Bi$_4$GeSnTe$_8$ (No. 10), ultrathin sheet, 2L
functional: DFT (LDA)
electron affinity: 4.59 eV

CsBeF3 (P212121), (001) surface, 12.9 Å film
functional: r2SCAN-L
electron affinity: 0.36 eV